monoclinic TiNbNi₂ (Pm) by DFT (r2SCAN) → mass density 7.90 g/cm3, energy above the convex hull of competing phases 33 meV atom⁻¹, density of states at the Fermi energy 0.84 per eV per atom
tetragonal GeB₂Se₅ (I4₁/a) by r2SCAN+rVV10 → mass density 3.76 g/cm3, energy above the convex hull of competing phases 58 meV atom⁻¹, cohesive energy 3.95 eV/atom
cubic Ti₈ReFe₇ (Pm3̄m) by DFT (r2SCAN) → mass density 7.65 g/cm3, energy above the convex hull of competing phases 14 meV atom⁻¹, cohesive energy 5.10 eV/atom, density of states at the Fermi energy 0.20 per eV per atom
monoclinic Mg₂V₃S₅ (C2/m) by DFT (r2SCAN) → mass density 3.62 g/cm3, energy above the convex hull of competing phases 42 meV atom⁻¹, cohesive energy 4.64 eV/atom
Nb2Ni3P4 (Pnma) by r2SCAN+rVV10 → mass density 6.42 g/cm3, energy above the convex hull of competing phases 78 meV atom⁻¹, cohesive energy 5.44 eV/atom, density of states at the Fermi energy 0.60 per eV per atom
monoclinic CrZn₃P₄ (P2₁/c) by r2SCAN+rVV10 → mass density 4.45 g/cm3, energy above the convex hull of competing phases 73 meV atom⁻¹, cohesive energy 3.15 eV/atom, density of states at the Fermi energy 0.12 per eV per atom
triclinic LiTiHF₆ (P1) by DFT (r2SCAN) → mass density 2.71 g/cm3, cohesive energy 4.64 eV/atom
hexagonal Ru₃Si (P6₃/mmc) by DFT (r2SCAN) → mass density 10.35 g/cm3, energy above the convex hull of competing phases 257 meV atom⁻¹, cohesive energy 5.96 eV/atom, density of states at the Fermi energy 0.66 per eV per atom
monoclinic ordered Ba₂Mg₀.₅Zn₀.₅IrO₆ (P2₁/m) by DFT (r2SCAN) → mass density 7.34 g/cm3, energy above the convex hull of competing phases 24 meV atom⁻¹, cohesive energy 5.12 eV/atom
W5Mn2B6 (Amm2) by DFT (r2SCAN) → mass density 13.53 g/cm3, energy above the convex hull of competing phases 66 meV atom⁻¹, cohesive energy 6.77 eV/atom, density of states at the Fermi energy 0.37 per eV per atom
orthorhombic NbCuSiSb (Cmcm) by r2SCAN+rVV10 → mass density 7.14 g/cm3, energy above the convex hull of competing phases 96 meV atom⁻¹, cohesive energy 4.94 eV/atom, density of states at the Fermi energy 0.29 per eV per atom
monoclinic FeIn₄Si₅ (C2/m) by DFT (r2SCAN) → mass density 5.22 g/cm3, cohesive energy 3.78 eV/atom, density of states at the Fermi energy 0.33 per eV per atom
AgGeSb2 (Pm) by r2SCAN+rVV10 → mass density 7.00 g/cm3, energy above the convex hull of competing phases 62 meV atom⁻¹, cohesive energy 3.14 eV/atom, density of states at the Fermi energy 0.16 per eV per atom
monoclinic CoTa₂S₆ (C2/m) by r2SCAN+rVV10 → mass density 6.05 g/cm3, energy above the convex hull of competing phases 3 meV atom⁻¹, cohesive energy 5.43 eV/atom, density of states at the Fermi energy 0.17 per eV per atom
trigonal KSr₂Ti₂OsO₉ (P3̄m1) by r2SCAN+U → mass density 5.94 g/cm3, energy above the convex hull of competing phases 6 meV atom⁻¹
KNbO2 (P63/mmc) by r2SCAN+rVV10 → mass density 5.45 g/cm3, energy above the convex hull of competing phases -8 meV atom⁻¹, cohesive energy 5.73 eV/atom
Mn₃ZnN antiperovskite by DFT (r2SCAN) → mass density 6.62 g/cm3, energy above the convex hull of competing phases -32 meV atom⁻¹, cohesive energy 3.56 eV/atom, density of states at the Fermi energy 0.37 per eV per atom
monoclinic SnMo₂Se₅ (P2₁/m) by r2SCAN+rVV10 → mass density 5.97 g/cm3, energy above the convex hull of competing phases 177 meV atom⁻¹, cohesive energy 4.13 eV/atom, density of states at the Fermi energy 0.23 per eV per atom
orthorhombic BaB₂C₄ (Cmcm) by DFT (r2SCAN) → mass density 3.66 g/cm3, cohesive energy 6.70 eV/atom, density of states at the Fermi energy 0.034 per eV per atom
cubic Fe₇Co₈In (Pm3̄m) by DFT (r2SCAN) → mass density 8.55 g/cm3, energy above the convex hull of competing phases 41 meV atom⁻¹, cohesive energy 4.71 eV/atom, density of states at the Fermi energy 0.23 per eV per atom
orthorhombic Fe₂Co₂B (Amm2) by DFT (r2SCAN) → mass density 7.91 g/cm3, energy above the convex hull of competing phases 71 meV atom⁻¹, cohesive energy 5.17 eV/atom, density of states at the Fermi energy 0.39 per eV per atom
rhombohedral AuIn₂GaO₅ (R3m) by DFT (r2SCAN) → mass density 8.22 g/cm3, energy above the convex hull of competing phases 19 meV atom⁻¹, cohesive energy 4.41 eV/atom
BaBiSnF7 (P-1) by DFT (r2SCAN) → mass density 6.19 g/cm3, energy above the convex hull of competing phases 4 meV atom⁻¹, cohesive energy 4.42 eV/atom
orthorhombic Zr₆MnRu₃Ga₂O₂ (Imm2) by DFT (r2SCAN) → mass density 8.14 g/cm3, energy above the convex hull of competing phases 79 meV atom⁻¹, cohesive energy 6.07 eV/atom, density of states at the Fermi energy 0.57 per eV per atom
monoclinic BiAlO₃ (P2₁) by DFT (r2SCAN) → mass density 6.40 g/cm3, energy above the convex hull of competing phases 82 meV atom⁻¹, cohesive energy 5.10 eV/atom; vs lab value: BiAlO3 (perovskite, R3c): density 8.201 g/cm³ (from unit-cell volume)
triclinic Y₂Mg₂O₅ (P1̄), spin-unpolarized by r2SCAN+U → mass density 4.54 g/cm3
monoclinic Li₂Ti₂VN₅ (P2₁/c) by DFT (r2SCAN) → mass density 3.54 g/cm3, energy above the convex hull of competing phases 15 meV atom⁻¹, cohesive energy 5.48 eV/atom
tetragonal CrRuO₄ (I4₁md) by r2SCAN+U → mass density 5.88 g/cm3
Mg3O2Se (Cmc21) by r2SCAN+rVV10 → mass density 3.37 g/cm3, energy above the convex hull of competing phases 132 meV atom⁻¹, cohesive energy 4.68 eV/atom
monoclinic Ba₂NiPdO₅ (C2/c) by r2SCAN+U → mass density 6.19 g/cm3, energy above the convex hull of competing phases 54 meV atom⁻¹
tetragonal AcBiOTeS (P4/nmm) by vdW-DF3-opt2 → mass density 7.54 g/cm3, energy above the convex hull of competing phases 22 meV atom⁻¹
tetragonal Si₂BAs (P4̄) by DFT (r2SCAN) → mass density 3.63 g/cm3, energy above the convex hull of competing phases 29 meV atom⁻¹, density of states at the Fermi energy 0.02 per eV per atom